Relaxed structures from a DFT study of W substituting for Cu at the coincidence interface of Al-terminated θ-CuAl2(001) with Ta-terminated WC-type TaN(0001)

They can include metastable forms and reference structures, such as a clean host or a free molecule. Learned potentials proposed many of the starting structures, and made any amorphous part.

A periodic cell (Al62Cu30N45Ta60W), relaxed in r2SCAN with the first 48 atoms held:
198
Lattice="6.0007 6.0007 0 -12.0015 6.0007 0 -0.9272 -0.064 23.9931" pbc="T T T"
Cu -1.676 2.666 0.045
Cu 0.016 4.354 0.049
Al -8.408 5.082 0.227
Al -3.831 6.52 0.214
Al -1 6.489 0.239
Al 1.745 6.916 0.224
Al -7.107 9.763 0.186
Al -3.812 3.678 0.258
Al -6.543 7.135 0.324
Al -4.467 9.224 0.326
Al 0.644 2.031 0.43
Al 2.367 4.183 0.426
Al 4.484 6.301 0.42
Al -0.233 8.9 1.346
N -9.531 5.256 20.32
N -7.523 7.259 20.347
N -5.535 9.249 20.348
N -1.137 2.862 20.418
N -3.934 3.651 20.368
N -6.737 4.447 20.389
N 0.883 4.844 20.41
N -1.928 5.659 20.368
N -12.331 6.046 20.366
N -4.745 6.469 20.356
N 2.879 6.842 20.411
N 0.071 7.654 20.395
N -10.321 8.055 20.365
N -2.721 8.462 20.39
N -8.333 10.058 20.376
Ta -4.314 2.047 21.843
Ta -5.137 4.861 21.806
Ta -7.973 5.676 21.791
Ta -0.339 6.023 21.839
Ta -10.721 6.429 21.774
Ta -3.154 6.846 21.805
Ta -8.712 8.436 21.81
Ta -3.969 9.682 21.793
Ta -6.727 10.421 21.815
Ta -1.525 1.22 21.89
Ta 0.488 3.234 21.888
Ta -2.366 4.076 21.852
Ta 2.478 5.23 21.939
Ta -5.948 7.657 21.87
Ta -1.124 8.832 21.93
Cu -6.841 4.748 23.86
Cu -3.059 8.53 23.858
Cu -11.805 5.641 23.961
Cu -9.945 7.494 23.956
Cu -2.827 2.001 1.942
Cu -8.21 8.457 1.932
Cu -5.75 10.87 1.933
Cu -5.33 5.335 2.028
Cu 0.616 5.487 2.013
Cu -2.575 8.106 2.084
Al -1.37 4.019 2.479
Al -9.656 6.369 2.527
Al -0.525 1.212 2.962
Al 1.5 3.226 3.045
Al -7.72 4.426 3.213
Al -6.407 7.298 3.23
Al -4.551 3.185 3.296
Al -3.264 6.067 3.252
Al -4.473 9.223 3.297
Al -7.683 10.394 3.252
Al 2.488 6.192 3.362
Al -0.496 7.261 3.397
Cu -5.456 11.333 4.248
Cu -2.425 2.292 4.279
Cu -8.502 8.156 4.261
Cu 0.431 5.191 4.42
Cu -5.502 5.277 4.357
Cu -2.512 8.235 4.478
Al -3.382 4.322 5.353
Al -10.454 7.258 5.436
Al -6.508 9.322 5.352
Al -6.481 3.225 5.496
Al 2.568 4.242 5.517
Al 4.488 6.27 5.509
Al -0.367 3.133 5.565
Al -7.579 6.101 5.56
Al 1.429 7.258 5.59
Al -4.587 7.403 5.572
Al -1.532 6.212 5.722
Al -3.503 10.221 5.734
Cu -2.48 2.309 6.669
Cu -5.394 5.26 6.67
Cu -8.35 8.189 6.684
Cu -5.516 11.368 6.674
Cu 0.58 5.135 6.86
Cu -2.359 8.269 6.952
Cu -5.499 8.981 7.505
Al -4.948 2.755 7.752
Al 1.543 2.99 7.805
Al -2.705 4.802 7.813
Al -7.703 10.38 7.845
Al -9.415 6.175 7.959
Al -7.261 4.205 8.089
Al 2.42 6.307 8.087
Al -0.669 1.23 8.161
Al -6.63 6.885 8.268
Al -0.69 6.605 8.444
Al -3.921 7.203 8.444
Cu -0.573 3.826 8.654
Cu -3.542 9.685 8.828
Cu -2.78 2.561 8.998
Cu -5.544 11.098 9
W -4.92 4.918 9.134
Cu -8.535 8.302 9.097
Al -2.263 5.555 10.68
Al 1.661 2.075 10.778
Al 3.66 4.08 10.791
Al -6.792 4.424 10.831
Al 0.709 4.882 10.799
Al -9.56 5.261 10.83
Al 2.778 6.862 10.829
Al -5.501 9.308 10.798
Al -0.379 0.149 10.927
Al -1.186 2.862 10.875
Al -7.476 7.184 10.894
Al -0.045 7.61 10.861
Al -2.711 8.459 10.88
Al -3.957 3.463 10.957
Al -4.779 6.632 10.95
Ta -1.542 1.239 13.144
Ta 0.476 3.235 13.111
Ta -2.327 4.043 13.137
Ta -5.122 4.853 13.116
Ta 2.463 5.236 13.104
Ta -7.923 5.652 13.108
Ta -0.353 6.027 13.134
Ta -10.712 6.453 13.121
Ta -3.114 6.852 13.14
Ta -5.937 7.678 13.129
Ta -8.73 8.458 13.144
Ta -1.127 8.847 13.135
Ta -6.726 10.449 13.123
Ta -4.351 2.012 13.152
Ta -3.926 9.659 13.152
N -1.136 2.848 14.599
N -3.946 3.651 14.591
N -6.729 4.46 14.589
N 0.864 4.847 14.585
N -9.533 5.263 14.592
N -1.94 5.653 14.609
N -12.336 6.059 14.59
N -4.738 6.458 14.588
N 2.86 6.844 14.604
N -7.535 7.26 14.591
N 0.051 7.646 14.605
N -10.335 8.06 14.595
N -2.733 8.461 14.601
N -5.538 9.268 14.602
N -8.341 10.062 14.591
Ta -1.534 1.25 16.042
Ta -4.335 2.047 16.042
Ta 0.466 3.25 16.035
Ta -2.334 4.047 16.038
Ta -5.131 4.85 16.029
Ta 2.466 5.25 16.037
Ta -7.928 5.654 16.024
Ta -0.333 6.047 16.04
Ta -10.733 6.455 16.026
Ta -3.131 6.851 16.034
Ta -5.93 7.654 16.029
Ta -8.732 8.454 16.029
Ta -1.13 8.851 16.038
Ta -3.93 9.655 16.029
Ta -6.734 10.457 16.029
N -1.134 2.853 17.497
N -3.934 3.65 17.49
N -6.733 4.451 17.483
N 0.867 4.851 17.498
N -9.532 5.256 17.471
N -1.932 5.651 17.491
N -12.339 6.058 17.482
N -4.734 6.455 17.481
N 2.866 6.851 17.5
N -7.532 7.256 17.475
N 0.066 7.652 17.497
N -10.338 8.06 17.481
N -2.728 8.454 17.486
N -5.534 9.256 17.477
N -8.338 10.059 17.485
Ta -2.329 4.049 18.945
Ta -5.13 4.849 18.932
Ta -7.927 5.649 18.917
Ta -0.326 6.05 18.95
Ta -10.732 6.454 18.915
Ta -3.127 6.852 18.933
Ta -5.929 7.652 18.926
Ta -8.73 8.454 18.926
Ta -3.926 9.651 18.919
Ta -6.732 10.453 18.928
Ta -1.531 1.252 18.958
Ta -4.33 2.046 18.95
Ta 0.469 3.251 18.956
Ta 2.47 5.251 18.96
Ta -1.128 8.85 18.955

A periodic cell (Al62Cu30N45Ta60W), relaxed in r2SCAN with the first 48 atoms held:
198
Lattice="6.0007 6.0007 0 -12.0015 6.0007 0 -0.9272 -0.064 23.9931" pbc="T T T"
Cu -1.676 2.666 0.045
Cu 0.016 4.354 0.049
Al -8.408 5.082 0.227
Al -3.831 6.52 0.214
Al -1 6.489 0.239
Al 1.745 6.916 0.224
Al -7.107 9.763 0.186
Al -3.812 3.678 0.258
Al -6.543 7.135 0.324
Al -4.467 9.224 0.326
Al 0.644 2.031 0.43
Al 2.367 4.183 0.426
Al 4.484 6.301 0.42
Al -0.233 8.9 1.346
N -9.531 5.256 20.32
N -7.523 7.259 20.347
N -5.535 9.249 20.348
N -1.137 2.862 20.418
N -3.934 3.651 20.368
N -6.737 4.447 20.389
N 0.883 4.844 20.41
N -1.928 5.659 20.368
N -12.331 6.046 20.366
N -4.745 6.469 20.356
N 2.879 6.842 20.411
N 0.071 7.654 20.395
N -10.321 8.055 20.365
N -2.721 8.462 20.39
N -8.333 10.058 20.376
Ta -4.314 2.047 21.843
Ta -5.137 4.861 21.806
Ta -7.973 5.676 21.791
Ta -0.339 6.023 21.839
Ta -10.721 6.429 21.774
Ta -3.154 6.846 21.805
Ta -8.712 8.436 21.81
Ta -3.969 9.682 21.793
Ta -6.727 10.421 21.815
Ta -1.525 1.22 21.89
Ta 0.488 3.234 21.888
Ta -2.366 4.076 21.852
Ta 2.478 5.23 21.939
Ta -5.948 7.657 21.87
Ta -1.124 8.832 21.93
Cu -6.841 4.748 23.86
Cu -3.059 8.53 23.858
Cu -11.805 5.641 23.961
Cu -9.945 7.494 23.956
Cu -8.305 8.501 1.938
Cu -5.853 10.954 1.939
Cu -2.878 2.038 1.972
Cu -5.44 5.399 2.04
Cu 0.527 5.552 1.995
Cu -2.678 8.158 2.086
Al -1.433 4.038 2.447
Al -9.776 6.405 2.51
Al -0.653 1.263 3.018
Al 1.361 3.283 3.007
Al -7.832 4.463 3.194
Al -4.655 3.234 3.308
Al 4.199 4.419 3.27
Al -3.393 6.107 3.294
Al -6.562 7.34 3.257
Al -4.614 9.277 3.271
Al 2.354 6.23 3.388
Al -0.616 7.319 3.41
Cu -2.615 2.331 4.35
Cu -8.709 8.18 4.257
Cu -5.664 11.319 4.291
Cu 0.225 5.192 4.371
Cu -5.705 5.321 4.375
Cu -2.658 8.303 4.477
Al -3.633 4.356 5.403
Al -10.733 7.296 5.398
Al -6.766 9.295 5.426
Al -6.653 3.301 5.514
Al 2.275 4.284 5.535
Al 4.24 6.294 5.525
Al -4.763 7.45 5.519
Al -7.793 6.183 5.584
Al 1.218 7.271 5.591
Al -0.593 3.19 5.673
Al -1.793 6.242 5.686
Al -3.722 10.334 5.705
Cu -5.571 5.369 6.736
Cu -8.822 8.251 6.681
Cu -5.798 11.453 6.731
Cu -2.732 2.361 6.756
Cu 0.219 5.266 6.851
Cu -2.633 8.405 6.935
Cu -5.371 9.065 7.38
Al -5.274 2.838 7.733
Al -7.908 10.309 7.799
Al -3.125 4.79 7.907
Al -7.551 4.439 7.986
Al -9.762 6.24 8.03
Al -6.846 7.17 8.027
Al 1.405 3.475 8.161
Al 2.062 6.269 8.18
Al -1.226 6.771 8.298
Al -1.146 1.039 8.386
Cu -1.007 3.634 8.375
Al -4.12 7.227 8.454
Cu -3.663 9.749 8.946
Cu -5.853 10.926 9.034
Cu -5.325 5.045 9.078
Cu -8.724 8.255 9.103
W -3.279 2.544 9.285
Al 0.256 7.657 10.613
Al -1.81 5.663 10.71
Al -1.108 2.755 10.812
Al -6.884 4.47 10.845
Al 0.91 4.783 10.789
Al -9.58 5.314 10.844
Al -2.662 8.378 10.804
Al -5.426 9.259 10.835
Al -8.213 10.023 10.78
Al -4.805 6.56 10.929
Al 3.016 6.653 10.887
Al -7.487 7.209 10.864
Al -10.346 8.042 10.857
Al -4.16 4.004 11.025
Al -12.272 6.121 10.995
Ta -4.286 2.049 13.09
Ta 0.5 3.23 13.112
Ta -2.293 4.033 13.113
Ta 2.514 5.224 13.113
Ta -7.91 5.648 13.118
Ta -0.267 6.033 13.07
Ta -3.091 6.818 13.091
Ta -5.913 7.665 13.131
Ta -8.705 8.451 13.148
Ta -1.082 8.829 13.074
Ta -3.879 9.629 13.15
Ta -1.489 1.23 13.167
Ta -5.136 4.874 13.207
Ta -10.676 6.433 13.155
Ta -6.685 10.432 13.155
N -1.11 2.86 14.597
N -3.911 3.647 14.591
N -6.734 4.441 14.603
N 0.894 4.846 14.574
N -9.509 5.247 14.603
N -1.9 5.641 14.569
N -12.309 6.048 14.611
N -4.711 6.472 14.609
N 2.883 6.846 14.59
N -7.514 7.255 14.599
N 0.108 7.644 14.562
N -10.314 8.057 14.605
N -2.695 8.435 14.571
N -5.506 9.255 14.605
N -8.31 10.052 14.605
Ta -1.515 1.249 16.045
Ta -4.31 2.044 16.027
Ta 0.488 3.251 16.036
Ta -2.31 4.046 16.029
Ta -5.112 4.844 16.041
Ta 2.487 5.248 16.036
Ta -7.912 5.644 16.031
Ta -0.308 6.045 16.017
Ta -10.714 6.45 16.039
Ta -3.105 6.844 16.022
Ta -5.91 7.647 16.035
Ta -8.713 8.45 16.036
Ta -1.107 8.839 16.022
Ta -3.907 9.643 16.028
Ta -6.712 10.45 16.04
N -1.12 2.853 17.496
N -3.918 3.646 17.486
N -6.72 4.441 17.482
N 0.881 4.852 17.492
N -9.519 5.249 17.474
N -1.914 5.65 17.48
N -12.327 6.055 17.487
N -4.717 6.451 17.48
N 2.879 6.851 17.497
N -7.519 7.251 17.478
N 0.083 7.647 17.483
N -10.325 8.059 17.484
N -2.711 8.447 17.478
N -5.518 9.251 17.479
N -8.325 10.057 17.488
Ta -4.323 2.045 18.946
Ta -2.321 4.049 18.942
Ta -5.122 4.846 18.933
Ta -7.919 5.646 18.92
Ta -0.318 6.049 18.943
Ta -10.725 6.452 18.919
Ta -3.118 6.849 18.929
Ta -5.921 7.649 18.928
Ta -8.723 8.452 18.929
Ta -3.918 9.646 18.92
Ta -6.724 10.451 18.931
Ta -1.524 1.252 18.959
Ta 0.476 3.252 18.956
Ta 2.477 5.251 18.959
Ta -1.119 8.846 18.951

A periodic cell (Al62Cu30N45Ta60W), relaxed in r2SCAN with the first 48 atoms held:
198
Lattice="6.0007 6.0007 0 -12.0015 6.0007 0 -0.9272 -0.064 23.9931" pbc="T T T"
Cu -1.676 2.666 0.045
Cu 0.016 4.354 0.049
Al -8.408 5.082 0.227
Al -3.831 6.52 0.214
Al -1 6.489 0.239
Al 1.745 6.916 0.224
Al -7.107 9.763 0.186
Al -3.812 3.678 0.258
Al -6.543 7.135 0.324
Al -4.467 9.224 0.326
Al 0.644 2.031 0.43
Al 2.367 4.183 0.426
Al 4.484 6.301 0.42
Al -0.233 8.9 1.346
N -9.531 5.256 20.32
N -7.523 7.259 20.347
N -5.535 9.249 20.348
N -1.137 2.862 20.418
N -3.934 3.651 20.368
N -6.737 4.447 20.389
N 0.883 4.844 20.41
N -1.928 5.659 20.368
N -12.331 6.046 20.366
N -4.745 6.469 20.356
N 2.879 6.842 20.411
N 0.071 7.654 20.395
N -10.321 8.055 20.365
N -2.721 8.462 20.39
N -8.333 10.058 20.376
Ta -4.314 2.047 21.843
Ta -5.137 4.861 21.806
Ta -7.973 5.676 21.791
Ta -0.339 6.023 21.839
Ta -10.721 6.429 21.774
Ta -3.154 6.846 21.805
Ta -8.712 8.436 21.81
Ta -3.969 9.682 21.793
Ta -6.727 10.421 21.815
Ta -1.525 1.22 21.89
Ta 0.488 3.234 21.888
Ta -2.366 4.076 21.852
Ta 2.478 5.23 21.939
Ta -5.948 7.657 21.87
Ta -1.124 8.832 21.93
Cu -6.841 4.748 23.86
Cu -3.059 8.53 23.858
Cu -11.805 5.641 23.961
Cu -9.945 7.494 23.956
Cu -8.237 8.47 1.945
Cu -5.772 10.91 1.946
Cu -2.859 2.033 1.952
Cu 0.61 5.519 2.01
Cu -5.357 5.374 2.051
Cu -2.603 8.118 2.096
Al -1.356 4.014 2.433
Al -9.689 6.385 2.531
Al -0.579 1.224 2.985
Al 1.452 3.252 3.047
Al -4.576 3.241 3.324
Al -7.705 4.438 3.25
Al -3.279 6.078 3.31
Al -6.441 7.326 3.268
Al -4.493 9.255 3.298
Al -7.69 10.397 3.274
Al 2.481 6.218 3.382
Al -0.513 7.294 3.413
Cu -2.465 2.347 4.3
Cu -8.569 8.18 4.275
Cu -5.491 11.34 4.281
Cu 0.398 5.216 4.405
Cu -5.537 5.318 4.418
Cu -2.526 8.272 4.499
Al -3.443 4.349 5.438
Al -10.589 7.343 5.447
Al -6.559 9.293 5.406
Al 2.509 4.314 5.541
Al 4.436 6.321 5.527
Al -6.478 3.262 5.551
Al -7.642 6.14 5.617
Al 1.408 7.322 5.59
Al -4.602 7.431 5.591
Al -0.435 3.24 5.676
Al -1.588 6.232 5.734
Al -3.548 10.248 5.755
Cu -2.54 2.381 6.703
Cu -8.565 8.254 6.683
Cu -5.555 11.405 6.698
Cu -5.376 5.319 6.78
Cu 0.487 5.316 6.854
Cu -2.421 8.285 6.971
Cu -5.334 9.055 7.505
Al -7.61 10.35 7.842
Al -4.997 2.781 7.902
Al 1.617 3.442 8.01
Al -7.34 4.345 7.968
Al -2.955 4.736 7.981
Al -9.501 6.252 7.989
Al 2.475 6.303 7.987
Al -0.569 1.373 8.113
Al -6.721 7.058 8.11
Al -0.937 6.711 8.404
Al -3.984 7.181 8.488
Cu -0.693 3.98 8.636
Cu -3.428 9.635 8.875
Cu -2.732 2.44 9.017
Cu -5.198 5.002 9.128
Cu -8.561 8.32 9.105
W -5.557 11.253 9.276
Al -10.462 7.847 10.585
Al 0.859 4.759 10.742
Al -8.166 10.149 10.652
Al -6.824 4.379 10.833
Al -1.884 5.652 10.816
Al 2.68 6.937 10.836
Al -7.446 7.151 10.847
Al -0.006 7.628 10.844
Al -5.373 9.135 10.772
Al -1.257 2.98 10.886
Al -3.955 3.641 10.855
Al -9.469 5.125 10.863
Al -4.708 6.474 10.949
Al -2.686 8.354 10.876
Al -0.725 0.4 11.012
Ta -4.361 2.052 13.139
Ta 0.473 3.221 13.072
Ta -2.346 4.068 13.141
Ta 2.481 5.24 13.062
Ta -7.932 5.632 13.098
Ta -0.313 6.022 13.137
Ta -10.745 6.424 13.085
Ta -5.925 7.655 13.106
Ta -8.73 8.437 13.061
Ta -1.119 8.825 13.141
Ta -6.709 10.452 13.09
Ta -1.584 1.29 13.193
Ta -5.141 4.843 13.155
Ta -3.108 6.823 13.152
Ta -3.906 9.61 13.161
N -8.329 10.052 14.546
N -1.138 2.871 14.608
N -3.946 3.652 14.61
N -6.743 4.447 14.6
N 0.879 4.835 14.566
N -9.539 5.257 14.574
N -1.924 5.653 14.613
N -12.344 6.054 14.58
N -4.736 6.452 14.601
N 2.839 6.848 14.607
N -7.542 7.257 14.559
N 0.057 7.643 14.609
N -10.337 8.04 14.551
N -2.725 8.441 14.61
N -5.545 9.255 14.582
Ta -1.535 1.248 16.046
Ta -4.335 2.044 16.046
Ta 0.472 3.247 16.021
Ta -2.331 4.047 16.046
Ta -5.134 4.847 16.038
Ta 2.468 5.243 16.022
Ta -7.934 5.65 16.015
Ta -0.327 6.042 16.041
Ta -10.735 6.45 16.008
Ta -3.13 6.846 16.042
Ta -5.935 7.649 16.018
Ta -8.734 8.45 15.997
Ta -1.131 8.845 16.045
Ta -3.933 9.649 16.023
Ta -6.736 10.45 16.011
N -1.131 2.851 17.496
N -3.934 3.648 17.495
N -6.736 4.449 17.484
N 0.872 4.846 17.491
N -9.536 5.254 17.462
N -1.929 5.65 17.495
N -12.339 6.053 17.472
N -4.737 6.454 17.482
N 2.866 6.846 17.497
N -7.536 7.255 17.463
N 0.068 7.648 17.499
N -10.335 8.056 17.465
N -2.73 8.452 17.488
N -5.538 9.253 17.468
N -8.338 10.053 17.469
Ta -2.328 4.048 18.947
Ta -5.131 4.848 18.934
Ta -7.929 5.649 18.913
Ta -10.733 6.453 18.909
Ta -3.128 6.851 18.935
Ta -5.931 7.652 18.922
Ta -8.731 8.453 18.916
Ta -3.928 9.65 18.916
Ta -6.733 10.451 18.921
Ta -1.53 1.25 18.957
Ta -4.33 2.044 18.952
Ta 0.471 3.249 18.951
Ta 2.472 5.248 18.955
Ta -0.324 6.048 18.95
Ta -1.128 8.849 18.957

A slab (Al62Cu30N45Ta60W), relaxed in r2SCAN with the first 48 atoms held:
198
Lattice="6.0007 6.0007 0 -12.0015 6.0007 0 0 0 35.52" pbc="T T F"
N 1.68 2.054 13.746
N -9.531 5.256 13.701
N -1.928 5.659 13.749
N 5.671 6.046 13.747
N -4.745 6.469 13.737
N -7.523 7.259 13.728
N -5.535 9.249 13.729
N -1.137 2.862 13.8
N -3.934 3.651 13.75
N 3.668 4.057 13.757
N -6.737 4.447 13.77
N 0.883 4.844 13.791
N 2.879 6.842 13.792
N 0.071 7.654 13.776
N -2.721 8.462 13.771
Ta -2.366 4.076 15.233
Ta -5.137 4.861 15.187
Ta -7.973 5.676 15.172
Ta -0.339 6.023 15.22
Ta -10.721 6.429 15.155
Ta -3.154 6.846 15.186
Ta 1.687 8.048 15.224
Ta -8.712 8.436 15.191
Ta -3.969 9.682 15.174
Ta -6.727 10.421 15.196
Ta -1.525 1.22 15.271
Ta 0.488 3.234 15.269
Ta 2.478 5.23 15.32
Ta -5.948 7.657 15.251
Ta -1.124 8.832 15.311
Cu -6.841 4.748 17.242
Cu -3.059 8.53 17.239
Cu -9.945 7.494 17.337
Cu -5.804 11.642 17.342
Cu -2.603 2.602 17.419
Cu -0.912 4.29 17.423
Al -4.739 3.614 17.632
Al -9.335 5.018 17.601
Al -1.927 6.425 17.613
Al -4.758 6.456 17.589
Al 0.818 6.852 17.598
Al -8.035 9.699 17.561
Al -7.471 7.071 17.698
Al -5.394 9.16 17.7
Al -0.283 1.967 17.804
Al 1.44 4.119 17.8
Al 3.557 6.237 17.795
Al -1.16 8.836 18.72
Ta -1.534 1.257 6.514
Ta 0.467 3.257 6.513
Ta -2.331 4.054 6.514
Ta -5.13 4.853 6.507
Ta 2.467 5.257 6.514
Ta -7.932 5.655 6.5
Ta -0.331 6.055 6.515
Ta -10.735 6.457 6.503
Ta -3.13 6.854 6.507
Ta -5.932 7.655 6.5
Ta 1.67 8.055 6.515
Ta -8.734 8.458 6.504
Ta -1.129 8.854 6.508
Ta -3.931 9.655 6.5
Ta -6.734 10.458 6.504
N 1.665 2.059 7.98
N -1.133 2.856 7.99
N -3.932 3.654 7.987
N 3.666 4.059 7.981
N -6.732 4.454 7.979
N 0.868 4.856 7.99
N -9.534 5.257 7.973
N -1.931 5.655 7.987
N 5.665 6.059 7.98
N -4.732 6.455 7.978
N 2.868 6.856 7.99
N -7.534 7.257 7.973
N 0.069 7.655 7.988
N -2.731 8.455 7.979
N -5.534 9.258 7.973
Ta -1.528 1.251 9.416
Ta 0.472 3.252 9.416
Ta -2.326 4.05 9.415
Ta -5.126 4.849 9.405
Ta 2.473 5.251 9.417
Ta -7.927 5.65 9.396
Ta -0.326 6.05 9.416
Ta -10.729 6.452 9.399
Ta -3.125 6.85 9.405
Ta -5.927 7.651 9.397
Ta 1.674 8.05 9.416
Ta -8.729 8.452 9.401
Ta -1.125 8.849 9.409
Ta -3.927 9.65 9.396
Ta -6.729 10.452 9.401
N -9.531 5.253 10.846
N 1.668 2.058 10.859
N -1.13 2.853 10.879
N -3.93 3.651 10.87
N 3.667 4.057 10.863
N -6.73 4.449 10.861
N 0.871 4.853 10.88
N -1.928 5.653 10.87
N 5.666 6.056 10.86
N -4.731 6.454 10.858
N 2.871 6.853 10.88
N -7.53 7.255 10.851
N 0.07 7.653 10.875
N -2.726 8.454 10.861
N -5.531 9.254 10.851
Ta -1.528 1.252 12.337
Ta 0.471 3.251 12.337
Ta -2.327 4.05 12.325
Ta -5.129 4.849 12.311
Ta 2.473 5.251 12.34
Ta -7.926 5.649 12.295
Ta -0.324 6.051 12.329
Ta -10.73 6.453 12.293
Ta -3.126 6.852 12.31
Ta -5.928 7.652 12.303
Ta 1.673 8.048 12.33
Ta -8.728 8.453 12.304
Ta -1.126 8.851 12.333
Ta -3.925 9.65 12.295
Ta -6.73 10.452 12.305
Cu -3.76 1.948 19.34
Cu -9.156 8.403 19.334
Cu -6.732 10.854 19.307
Cu -6.348 5.273 19.439
Cu -0.342 5.441 19.396
Cu -3.541 8.061 19.469
Al -2.31 3.954 19.861
Al -10.621 6.324 19.891
Al -1.483 1.157 20.362
Al 0.542 3.197 20.431
Al -8.692 4.363 20.612
Al -4.276 6.022 20.628
Al -5.469 9.177 20.646
Al -5.511 3.11 20.676
Al 3.416 4.29 20.714
Al 1.561 6.097 20.734
Al -7.378 7.23 20.666
Al -1.48 7.207 20.782
Cu -6.399 11.271 21.637
Cu -3.395 2.181 21.714
Cu -9.478 8.109 21.686
Cu -6.479 5.182 21.796
Cu -0.541 5.153 21.81
Cu -3.515 8.164 21.871
Al -4.326 4.229 22.672
Al 0.472 1.3 22.825
Al 1.561 4.221 22.932
Al 3.51 6.18 22.935
Al -1.513 9.137 22.909
Al -7.404 9.191 22.854
Al -1.409 3.199 23.05
Al -8.525 6.072 22.973
Al -5.54 7.232 23.041
Al 0.507 7.178 22.958
Al -4.466 10.188 23.045
Al -2.546 6.153 23.082
Cu -9.419 8.199 24.113
Cu -6.439 11.278 24.052
Cu -3.454 2.286 24.165
Cu -6.383 5.103 24.187
Cu -0.421 5.257 24.358
Cu -3.593 8.228 24.375
Al 0.116 8.791 24.992
Cu -6.009 8.988 24.968
Al -4.009 4.817 25.083
Al -10.343 6.134 25.105
Al 0.611 3.145 25.23
Al -1.447 1.185 25.301
Al 3.603 4.248 25.259
Al 1.711 6.238 25.439
Al -7.498 6.951 25.394
Al -2.296 10.128 25.438
Cu -1.823 3.647 25.742
Al -2.044 6.846 25.661
Al -4.929 7.103 26.335
Cu -6.168 11.227 26.519
Cu -3.997 2.62 26.554
Cu -9.389 8.032 26.699
Cu -4.325 9.472 26.806
W -5.99 4.71 26.911
Al -0.395 5.242 27.056
Al -7.002 9.125 27.441
Al 0.157 1.796 27.536
Al 1.974 4.21 27.534
Al -3.19 5.033 27.523
Al -0.511 8.112 27.522
Al -10.112 5.811 27.785
Al 3.992 5.918 27.783
Al -7.527 6.642 28.051
Al -2.212 10.053 28.127
Al -2.176 2.646 28.282
Al 1.596 6.789 28.317
Al -3.136 7.634 28.319
Al -4.66 3.394 29.03
Al -5.092 6.128 29.084
